{"formula": "PbSi5N8", "sg": "R-3m, #166", "case": "+1.5% (0001) biaxial strain", "xc": "SevenNet-l3i5 (machine-learned potential)", "volume [Å^3/atom]": 9.9}
{"formula": "TaMo3 intermetallic", "sg": "Pmma, #51", "xc": "SevenNet-l3i5 (machine-learned potential)", "volume [Å^3/atom]": 16.4}